Calculated properties

With LDA, we obtain for tetragonal intermetallic BaAu$_{2}$Al$_{2}$ [I4/mmm] (at 0.5 GPa) (remark: doubtful: it includes the strain energy of another functional's geometry) a ΔH relative to P4/nmm of 73.58 meV atom⁻¹.